Q: What does HSE06 give for a Li_{Au} center in Au2MgSrGe2 (C2/m, #12) (1 in every 8 substituted) (remark: doubtful)?
A: The substitution energy E_sub is 0.5 eV.

Task: estimate the r2SCAN result for a neutral Ti_{Al} center in Al6Ti7 (R-3m, #166) (52-atom cell, Al-rich growth conditions).
Answer: formation energy 2.0 eV

Task: estimate the r2SCAN result for a Li_{Hg} center (site 1 of 2) in ZnHg2Te3 (P3m1, #156) (1 in every 8 substituted).
Answer: lattice constant a 4.484 Å, lattice parameter c 11.16 Å, average distance from the impurity site to the 4 nearest atoms 2.697 Å and change in average atomic volume -2.190 %

Task: estimate the HSE06 result for a neutral V_{Hf} center (8-fold site) in Ru2TaHf3 (P4/mmm, #123) (24-atom cell, μi = μi(pure element)) (remark: doubtful: it includes the strain energy of another functional's geometry).
Answer: formation energy 4.8 eV